Computed values

compound & method & site-averaged ACBN0 Hubbard correction U for the p manifold of the anion with the highest electronegativity [eV] \\
\hline
β-AgGaO$_2$ & PBEsol with ACBN0's U's & 4.4 \\